Calculations on Ag2CuCa8 [Cm] with r2SCAN yield a resistivity–mean free path product along the worst axis of 30.6 ×10⁻¹⁶ Ω m².
With r2SCAN, we obtain for Al3Cu2PdHf3 [P-62m] a resistivity–mean free path product along the worst axis of 41.4 ×10⁻¹⁶ Ω m².
Calculations on PtSi [P4/nmm] with r2SCAN yield a resistivity–mean free path product along the worst axis of 25.5 ×10⁻¹⁶ Ω m².
Calculations on Fe8V4La [I4/mmm] with r2SCAN yield a resistivity–mean free path product along the worst axis of 29.4 ×10⁻¹⁶ Ω m² and a spin polarization of the current of 62 %.
With r2SCAN, we obtain for PtRh2Mg [Imma] a resistivity–mean free path product along the worst axis of 9.18 ×10⁻¹⁶ Ω m².
Calculations on Ga4Ca3Si2 [C2/m] with r2SCAN yield a resistivity–mean free path product along the worst axis of 45.2 ×10⁻¹⁶ Ω m².
Calculations on Ru5Zr4Y [P4/mmm] with r2SCAN yield a resistivity–mean free path product along the worst axis of 28.5 ×10⁻¹⁶ Ω m².
Calculations on PtPd3La2Ge4 [P-4m2] with r2SCAN yield a resistivity–mean free path product along the worst axis of 32.9 ×10⁻¹⁶ Ω m².
With r2SCAN, we obtain for Al3AgSr3Ge2 [P-62m] a resistivity–mean free path product along the worst axis of 46.4 ×10⁻¹⁶ Ω m².
Calculations on FeMnSb [Pnma] with r2SCAN yield a resistivity–mean free path product along the worst axis of 62.8 ×10⁻¹⁶ Ω m² and a spin polarization of the current of 65 %.
Calculations on Sn3TeSe3 [P21/m] with r²SCAN+rVV10 yield a resistivity–mean free path product along the worst axis of 53.1 ×10⁻¹⁶ Ω m².
With r2SCAN, we obtain for Ga3IrRu2Zr3 [P-62m] a resistivity–mean free path product along the worst axis of 20.9 ×10⁻¹⁶ Ω m².